DFT results

At the LAK on r²SCAN geometries level, ZnO (P63mc) with Br on 2.78% of the O sites (1.2×10²¹ cm⁻³) (periodic array of neutral dopants, at the undoped r2SCAN lattice, no spin-orbit coupling) (remark: the same calculation in HSE06 missed its lab check) shows a calculated change in the band gap on doping (between the host-like band edges) of 0.026 eV.
According to CCSD(T)//PBE0-D3(BJ), the gas-phase reaction SiMe3(NHSiMe3) + NH3 → SiMe3(NH2) + SiMe3(NH2) (remark: not checked against measurements) has a reaction enthalpy at 298 K of 18.3 kJ/mol.
According to r²SCAN+rVV10, an inhibitor layer of acetic acid (bound by AcOH → C2H3O2* + ½ H2) on bare Co(0001) (1.47 nm² cell, 0.7 molecules per nm²) has a mean length of the O-Co bonds to the surface of 2.06 Å, a mean Bader charge of a molecule's largest adsorbed fragment of -0.66 e and a change in the cell's dipole moment from the uninhibited surface (positive if its positive end points outward) of 0.44 e Å.
According to LC-ωPBE, an unsaturated Ga bond with As_2O back-bonds near the interface of Al2O3 on cation-terminated In0.5Ga0.5As(001) (0.5 Å into the In0.5Ga0.5As from interface 2, the lower cation-terminated (001) face of In0.5Ga0.5As against Al2O3, total charge 0, reaction: Ga• + NH3 → Ga-NH2 + H) (remark: one path at one site in one model; the dangling bond's spin starts on another atom; the released atom ends up bonded, not free; not checked against measurements) has an energy of the initial state relative to the neutral dangling bond alone and NH3 in the gas of -0.98 eV.
According to PBE0-D3(BJ)/SMD//B3LYP-D4, Si-Si bond cleavage in Si(OH)3-SiH3 (a cluster model of silicon) by OH⁻ in aqueous solution (6 further explicit waters, etchant at 1 mol/L, an alternative to the lowest path found, associative path) (remark: this method missed its lab check) has a Gibbs energy barrier at 25 °C (largest rise from the reactants or any minimum reached first) of 60.4 kJ/mol.
According to transition-state theory on optB88-vdW//r²SCAN+rVV10, the reaction Mo(NtBu)2(NMe2)2 → Mo(NtBu)2(NMe2)* + NMe2* (Mo(NtBu)2(NMe2)2 = bis(tert-butylimido)bis(dimethylamido)molybdenum) at a full inhibitor layer of pyridine (bound by pyridine → C5H4N* + ½ H2; 4.7 per nm²), less one molecule per cell, on bare W(110) surface (1.48 nm² cell, gas at 10 Pa) (remark: not checked against measurements; from a constrained structure, not a true saddle; the product can fall back, so it assumes a further step that takes 1 s; with estimated vibrations) has a log10 of the net rate per site in s⁻¹, ignoring competing reactions (150 °C) of -28.5, a log10 of the net rate per site in s⁻¹, ignoring competing reactions (250 °C) of -25.8 and a log10 of the net rate per site in s⁻¹, ignoring competing reactions (350 °C) of -24.8.
According to B3LYP-D4/C-PCM with no outer waters, the aqueous species CrCl2(OH)3(H2O)²⁻ (octahedral, quartet) has a highest harmonic wavenumber of 3793 cm-1.
At the HSE06 level, Mg at the Hf position (MgHf) in tetragonal HfO2 (with the pure elements as reservoirs) (remark: a hybrid suits this metal reservoir poorly; not checked against measurements) shows a formation energy with Fermi level in mid gap of 3.63 eV, a most stable charge with Fermi level in mid gap of -2 e, a formation energy with Fermi level at valence band top (charge +2) of 4.79 eV, a formation energy with Fermi level at valence band top (charge 0) of 6.77 eV and a formation energy with Fermi level at valence band top (charge -2) of 9.94 eV.
According to PBE0-D3(BJ)//ωB97X-D3(BJ), the gas-phase dissociative electron attachment e⁻ + SiFCl2 → SiCl2⁻ + F (remark: not checked against measurements) has a thermochemical threshold energy at 0 K of 3.33 eV.
At the r²SCAN+rVV10 level, polar orthorhombic (Pca21) HfO2 with Mg on 3.12% of the cation sites and compensating vacancies on 1.56% of the O sites ((111) film at -3% biaxial strain, one quasi-random Hf31MgO63 cell, uniform polarization reversal with the polar and spacer layers swapping roles) shows a mean travel of the anions relative to the cations of 0.583 Å and an effective charge of an anion over its travel of -1.96 e.
According to ωB97M-V without VV10//ωB97X-D3(BJ), gaseous PbH4 (name: lead tetrahydride) (remark: not checked against measurements) has a mean static electronic polarizability of 7.20 Å³.
According to scalar-relativistic r²SCAN, a free pair of neutral platinum and lead atoms (lowest electronic state found, spin-unrestricted) has a net number of unpaired spins (1.1 Å apart) of 2, a net number of unpaired spins (1.2 Å apart) of 2, a net number of unpaired spins (1.3 Å apart) of 2, a net number of unpaired spins (1.4 Å apart) of 2, a net number of unpaired spins (1.5 Å apart) of 2 and a net number of unpaired spins (1.6 Å apart) of 0.00.